Simulation summary

Formula & Functional & Work per unit area to separate the interface into two free surfaces [J/m²] & Closest atomic contact across the interface [Å] & Interfacial dipole [eV] \\
\hline
Pnma MgB4(001) on I4/mmm Sr2ZnN2(110) & r2SCAN+rVV10 & 1.95 & 1.54 & 1.67 \\